DFT results

RPBE//rev-vdW-DF2 run on Zn(C2H5)_ads + H_ads → Zn_ads + C2H6_ads on the (111) surface of iridium finished: activation energy relative to the separately adsorbed reactants = 1.22 eV